Calculated properties

## Fr2 I6 Th1(10-10) (space group #164), thickness t = 14.5 Å
DFT-r2SCAN results
ionization potential: 5.83 eV

## strontium oxide (SrO), film, in (10-11) orientation,, roughly 15 Å in thickness, outermost O sites occupied by S
HSE12 results
ionization potential: 7.33 eV

## CaAgF3 (space group R3c), (11-20) surface, 5.9 Å film
DFT-r2SCAN results
ionization potential: 6.04 eV

## ordered ZrS1.75Se0.25 (space group #8), isolated sheet, 1L
r2SCAN+D3(BJ) results
ionization potential: 6.64 eV

## Ag3 Au1 S2(010) (space group #72), thickness t = 12.7 Å
HSE12+SOC results
ionization potential: 5.45 eV

## Cr1 F6 Mg1 Rb1(11-20) (space group #149), thickness t = 10.5 Å
r2SCAN+rVV10 results
ionization potential: 6.55 eV

## ordered HgSe0.2Te0.8(100) (space group #82), thickness t = 5.1 Å
DFT-r2SCAN results
ionization potential: 5.44 eV

## AgBSe2 (space group I-42d), (110) surface, 6.0 Å film
vdW-DF-C09 results
ionization potential: 5.56 eV

## Ge2Si3 (space group C2/c), (110) surface, 4.7 Å film, hydrogen-capped
MS-PBEl results
ionization potential: 5.44 eV

## Pb1 Te2 Zn1, neutral tellurium vacancy (next to 3 Pb) in a sheet, supercell of 36 atoms
DFT-HSE06 results
remark: doubtful
ionization potential: 5.31 eV

## strontium metasilicate (SrSiO3) (space group #33), (010) surface, thickness t = 22.5 Å
optB86b-vdW results
ionization potential: 5.62 eV

## O1 Se1 Zn2(110) (space group #122), thickness t = 5.4 Å
PBEsol+D3(BJ) results
ionization potential: 5.71 eV

## C1 Cs1 N1 Se1(100) (space group #62), thickness t = 4.0 Å
SCAN+rVV10 results
ionization potential: 5.79 eV

## As1 La1 Pt1(110) (space group #109), thickness t = 8.9 Å
WC results
ionization potential: 3.48 eV

## In1 S6 Sb3 (space group #36), isolated sheet, 2 ML
TASK results
ionization potential: 6.10 eV

## Rb2KCoH6 (space group Fm-3m), (110) surface, 8.8 Å film
DFT-PBEsol results
ionization potential: 2.75 eV